Calculated properties

compound; symmetry; system; functional; remark; work function [eV]
EuCdSn; P63mc; (10-10) facet, 8.5 Å film; HSE06 hybrid DFT; -; 4.4
HfVGa; P4/nmm; (100) facet, 9.2 Å film; DFT-LDA; -; 4.1
Zr3SiN; Cmcm; (100) facet, 5.1 Å film; HSE06 hybrid DFT; -; 3.3
ordered Hf0.4Zr0.6N; I4/mmm; (001) facet, 11.3 Å film; r2SCAN meta-GGA; doubtful; 2.2